{"formula": "Zn2HgMgTe2Se2", "sg": "P1", "xc": "hybrid DFT (HSE06)", "bulk modulus K [GPa]": 48}
{"formula": "Zr3SnN", "sg": "Cmcm", "xc": "hybrid DFT (HSE06)", "average DOS within approximately ±0.4 eV of the Fermi level [states/eV per atom]": 0.376}